Calculated properties

r²SCAN gives Ba<sub>2</sub>SnPbO<sub>6</sub> (space group #12) an elastic Debye temperature of 309.9 K.

r²SCAN gives BaAg<sub>2</sub>Br<sub>8</sub> (space group #97) (remark: doubtful: it relaxed to a cell whose proportions differ from the given one's by over 8%) a calculated band gap of 0.28 eV.